Calculated properties

amorphous form of Ga2O3, O atom (bonded to 3 Ga; 2.87 Å from the defect) at an O vacancy (charge +2; the missing O was bonded to 3 Ga; nearest metals Ga at 1.7 Å, Ga at 2.1 Å, Ga at 2.8 Å, Ga at 3.1 Å and Ga at 3.6 Å); LAK on r²SCAN geometries (remark: such values missed their lab check; a learned potential made the glass; includes a lasting rearrangement of the glass); ¹⁷O C_Q 5.01 MHz
hydroxylated α-cristobalite SiO2(101) (single silanols, 4.9 OH/nm²), O atom (in a molecule with no bond to the surface; bonded to C and Ni; one of 4 alike) of intact adsorbed Ni(acac)2, coverage 0.61 per nm²; HSE06 ΔSCF on r²SCAN+rVV10 geometries (remark: its lab check passed, but had no case like this); BE(O 1s) relative to E_vac of the surface prior to adsorption (single-line experimental calibration) 537.88 eV; O 1s chemical shift referenced to the substrate's own O 1s line -0.07 eV
otherwise H-terminated Si(001)-(2×1) with rebonded SB steps, reaction Cl* + H* → HCl(g) (recombinative desorption) at the two atoms of the upper terrace's last dimer (Si-Cl and Ge-H), 4.73 nm² cell; HSE06-D3(BJ)//r²SCAN+rVV10 (remark: not checked against measurements); ΔE_rxn (separated products) 2.61 eV; ΔE_r to the adsorbed product state, prior to desorption 2.31 eV; product desorption energy 0.30 eV
amorphous LaAlO3 network, reaction La-O + H2 → La-H + H-O of one molecule with one La-O bond, at one 2.68 Å bond picked as typical, with the attacked La bonded to 6 O, and the leaving O to 1 Al and 3 La at angles of 92°, 100° and 141° to the bond; PBE0-D3(BJ) on r²SCAN+rVV10 geometries (remark: a learned potential made the glass; the attacked bond doesn't fully break); calculated Γ-point band gap of the cell at the transition state 5.21 eV; calculated E_g (supercell, Γ, product state) 5.24 eV
O-decorated Σ5 (310)[001] symmetric tilt grain boundary in bcc W, interstitial, 1.26 solute atoms per nm²; LAK + Landauer transport (remark: the same calculation in r2SCAN missed its lab check on pure metals' clean boundaries; may not be converged); increase in resistance-area product over the clean boundary 0.28 fΩ m²; resistance–area product (RA) 1.56 fΩ m²; 1 − T̄ (T̄ = mean electron transmission probability) 54.4 %; Landauer conductance per unit area 0.3488 ×10¹⁵ S/m²
amorphous InGaO_x (In/Ga = 3/1), nearest metal to an H on metal at an O vacancy holding one H (charge +1); HSE06 on r²SCAN geometries (remark: such values missed their lab check, which had only other elements; a learned potential made the glass; some sites include a lasting rearrangement of the glass); mean magnitude of the ¹¹⁵In quadrupolar coupling constant C_Q over 14 sites where that atom is In 217 MHz; ¹¹⁵In C_Q magnitude (min. of 14 In sites) 92 MHz; max. absolute ¹¹⁵In QCC (C_Q, 14 In sites) 536 MHz; SD (1σ) of abs(C_Q) for ¹¹⁵In over 14 In sites 114 MHz; ¹¹⁵In quadrupole coupling constant magnitude C_Q averaged over the 3 sites where the ¹¹⁵In bonds to 4 O and 1 H 235 MHz; ¹¹⁵In quadrupole coupling constant magnitude C_Q averaged over the 10 sites where the ¹¹⁵In bonds to 5 O and 1 H 221 MHz
interstitial O near the interface of SiO2 with GaN of either polarity, 3.0 Å into the GaN from interface 1, the Ga face, (0001), of GaN against SiO2, bonded to 4 Ga at charge +2, bonded to 3 Ga + 1 N at charge 0; TASK (remark: one site in one model; shallow levels aren't counted; includes a wider rearrangement of the stack; the defect moves or rebonds away from this site); stable charge state at the VBM of GaN 2 e; thermodynamically stable charge state at E_F = E_CBM in GaN 0.00 e
α-alumina (R-3c), N replacing O neighboring C replacing O, charge +1, C1 symmetry, local vibrational mode: the only one, mainly a stretch of N-C; RPBE at r²SCAN's lattice (remark: its lab check passed, but had no case like this; the ground state's spin is unsure); mode frequency (harmonic) 1205 cm-1
slab model of the tetragonal HfO2 (101) surface (P42/nmc, free-standing, 6 cation layers), indexed on a 3.6 × 3.6 × 5.2 Å cell, with 2 H2O taken up on each face, doped with 1 Ti for Hf per 45 Å² cell, dopants in the second cation layer at the face with the lower vacuum level before doping; one-shot HSE06 on r²SCAN+rVV10 orbitals and geometries (remark: not checked against measurements; the doped film is only metastable; sensitive to the arrangement of H; the k-mesh can miss a band edge); IE on the side of the slab with the higher vacuum level before doping 7.72 eV; IE at the face with the lower vacuum level in the undoped film 7.16 eV; electron affinity of the surface that had the higher vacuum level before doping 2.92 eV; χ at the face whose vacuum level was lower before doping 2.36 eV; calculated bandgap (counting any surface states) 4.8 eV
fluorinated wurtzite ZnO(10-10), with 11.9 F per nm², surface Zn atom (bonded to 2 O and 2 F, and to Cl of the adsorbate; 2.6 Å below the adsorbate-free surface's top heavy atom) beside intact adsorbed MoO2Cl2, coverage 0.75 per nm²; PBEsol ΔSCF on r²SCAN+rVV10 geometries (remark: its lab check passed, but had no case like this; the surface is metastable, as it has a lower form; partly dissociated, with a bond stretched by over 18%; its calibration, in a metal, may not carry over; at best metastable, as a reacted form is lower; a bond of the surface opens); BE(Zn 2p3/2) relative to E_vac of the surface prior to adsorption (single-line experimental calibration) 1028.17 eV
transition state in the aqueous cleavage of the Si-H bond of SiH-H on an edge of a ten-atom cage cut from silicon and capped with H, as on a (100) face (a cluster model of silicon) by water (helped by H3PO4), 3 further explicit waters, etchant at 1 mol/L, direct path with no adduct; at this point: Si-O forms, Si-H breaks and 4 H transfers; B3LYP-D4/C-PCM; internuclear distance of the scissile Si–H bond to the leaving group 1.767 Å; magnitude of the unstable-mode frequency 565 cm-1; length of the forming Si–O bond 1.992 Å; ∠(incoming group···central atom–leaving group) 178 deg
ferroelectric Pca2_1 Hf0.5Zr0.5O2(001) film sandwiched between Ti-terminated TiN(111) electrodes under short-circuit conditions, 8 cation planes thick, ordered alloy, rock-salt TiN strained to fit the film, abrupt single-domain model, polarization counted from cubic fluorite, with Ti in place of all the outermost cations at its top interface; RPBE on r²SCAN+rVV10 geometries (remark: not checked against measurements; sensitive to spin; electrons in the film probably pin an interface's barrier); up-minus-down polarization difference in n-type SBH, averaged over both electrodes -0.08 eV
zinc-blende gallium antimonide (F-43m), O replacing Sb, charge +1, C3v symmetry, local vibrational mode: the 3rd highest of 3, in a phonon gap; RPBE at r²SCAN's lattice (remark: its lab check passed, but had no case like this); harmonic frequency calculated in the 64-atom host supercell with one k-point 172 cm-1
single titanium adatom on copper (110) subjected to 1.5% in-plane biaxial compression; RPBE (remark: not checked against measurements); minimum activation energy for surface diffusion by hopping 0.154 eV; activation energy for surface diffusion by hopping, second-lowest-barrier direction 1.458 eV; activation energy for adatom exchange with a surface atom 0.147 eV
gaseous Mg(SiMe3)2, name: bis(trimethylsilyl)magnesium; binary-encounter-Bethe (BEB) theory on G0W0 levels//ωB97X-D3(BJ) (remark: this method missed its lab check); maximum total electron-impact ionization cross section 31.5 Å²
iridium (Fm-3m), random distribution of As on the Ir sublattice, 2.9 per 100 lattice sites; PBEsol; volumetric mass density 22.2 g/cc; volume change relative to the perfect crystal with the same number of lattice sites (uncertainty at least 0.5 percentage points) 0.3 %
amorphous InZnO_x (In/Zn = 5/1), In atom (bonded to 5 O; 3.47 Å from the defect) at an O vacancy (charge 0; the missing O was bonded to 3 In and 1 Zn; nearest metals In at 2.0 Å, In at 2.2 Å, In at 2.5 Å, Zn at 3.3 Å and In at 3.5 Å); r2SCAN (remark: such values missed their lab check, which had only other elements; a learned potential made the glass; it may ionize in a larger cell); ¹¹⁵In quadrupolar coupling constant C_Q 281 MHz; EFG asymmetry parameter η 0.79
SiH2I2* → SiHI2* + H* on Br-precovered, Si-terminated Mo3Si(110) (7.4 Br/nm²), 1.35 nm² cell; rev-vdW-DF2 (remark: not checked against measurements; the layer rearranges into a higher form than its reference, and a lower one may exist; an adsorbed state may be short-lived); reaction energy at infinite separation of the adsorbed species 0.65 eV
amorphous Ga-Zn oxide (Ga:Zn = 1:5), Zn atom (bonded to 4 O; 3.51 Å from the defect) at an O vacancy holding one H (charge +1; as H on metal; the missing O was bonded to 1 Ga and 3 Zn; nearest metals Ga at 1.8 Å, Zn at 2.1 Å, Zn at 2.6 Å, Zn at 2.8 Å and Ga at 3.2 Å); HSE06 on r²SCAN geometries (remark: such values missed their lab check; a learned potential made the glass); ⁶⁷Zn quadrupolar coupling constant C_Q 23.8 MHz
Ru-Ti compound RuTi (Pm-3m), Mg replacing Ru, rich limits set by the pure elements or spontaneous vacancies, ignoring other compounds; r2SCAN (remark: not checked against measurements); Mg impurity formation energy in the Ru-rich limit, referenced to bulk Mg 2.36 eV; Mg impurity formation energy in the Ti-rich limit, referenced to bulk Mg 0.66 eV
rutile SnO2 (P42/mnm), Al on Sn's site next to Nb on Sn's site, charge +1, spin 1/2, about Cs symmetry, nucleus: Sn with 6 O at 2.07 to 2.08 Å, 4.61 Å from the atom with the most spin; HSE06; net unpaired spin inside the atomic Voronoi polyhedron -0.001 electrons
amorphous Ga-Zn oxide (Ga:Zn = 5:1), O atom (bonded to 3 Ga; 2.87 Å from the defect) (the lower in shift of 2 such) at an O vacancy holding one H (charge +1; as H on metal; the missing O was bonded to 3 Ga and 1 Zn; nearest metals Ga at 1.7 Å, Ga at 2.1 Å, Ga at 2.3 Å, Zn at 2.8 Å and Ga at 3.5 Å); r2SCAN (remark: not checked against measurements; a learned potential made the glass; without the cell's charged background, about 0.2 eV higher per unit of positive charge; with the core hole its sign may differ); O 1s XPS binding energy shift (initial-state approximation) referenced to the mean of all O sites in the defect-free film 0.19 eV; O 1s binding energy shift in the initial-state approximation, relative to the same atom without the defect -0.01 eV
an O vacancy in amorphous InGaZnO4 (cooled at 270 K/ps); r2SCAN (remark: a learned potential made the glass; not checked against measurements); σ(E_m,min) over sites, single vacancy hop, q = +2 0.25 eV
amorphous 1:2:1 indium-gallium-zinc oxide, metal with a share of the trapped electrons at an O vacancy holding one H (charge -1; with two electrons trapped on metals); HSE06 ΔSCF on r²SCAN geometries (remark: not checked against measurements; a learned potential made the glass; some sites may ionize in a larger cell; most sites are probably less stable than at charge +1); 1σ scatter in ΔE_B(Zn 2p) over 7 sites where the atom is Zn 0.22 eV